{"formula": "zinc-blende boron nitride", "case": "interstitial iron (Fe(i)), q = +1, 1 unpaired spin", "xc": "HSE06", "remark": "from a small supercell, whose images affect the defect strongly", "Fe–B interatomic distance (2 closest B neighbours) [Å]": 1.77, "3rd to 4th shortest Fe–B interatomic distance [Å]": 1.80, "minimum iron–nitrogen separation r_min [Å]": 1.87, "d(Fe–N) for the 2nd closest N atom [Å]": 1.88, "Fe–N distance (3rd nearest N atom) [Å]": 1.92, "interatomic distance r between Fe and its 4th–6th closest N atoms [Å]": 1.95}